Computed values

1. TbCu4Ag (space group F-43m), (111) surface, sites: 1: RPA, on RPBE's structures E_ads(S) from the RPA -2.98 eV
2. HfTiCu (space group P4/nmm), (001) surface plane, sites: 1: RPA, on RPBE's structures E_ads(S) from the RPA -4.32 eV
3. Cu₃InBi₂ (space group Cmcm), (110) surface plane, sites: 1: RPA, on RPBE's structures (remark: relaxed again to a volume 9% larger than its try's) E_ads(S) from the RPA -0.71 eV
4. YGa₆ (space group P4/nbm), (001) surface plane, sites: 1: RPA, on RPBE's structures E_ads(S) from the RPA -1.37 eV
5. MgZr₄C₃ (space group R3̄m), (0001) surface plane, sites: 1: RPA, on RPBE's structures E_ads(S) from the RPA -3.94 eV
6. BeGeSb₂ (space group I4̄2d), (110) surface plane, sites: 1: the study of adsorption in the RPA (on RPBE's orbitals and r2SCAN's structures) E_ads(S) from the RPA -0.65 eV